Calculated properties

formula	system	theory	remark	C_Q(¹⁷O) [MHz]
amorphous InGaZnO4 of low density (5.24 g/cm³)	O atom (bonded to 3 Zn; 3.44 Å from the defect) at an O vacancy (charge +2; the missing O was bonded to 1 In, 1 Ga and 1 Zn; nearest metals In at 1.8 Å, Zn at 2.1 Å, Ga at 2.5 Å, Zn at 2.8 Å and Zn at 3.1 Å)	LAK on r2SCAN geometries	such values missed their lab check; a learned potential made the glass; includes a lasting rearrangement of the glass	4.85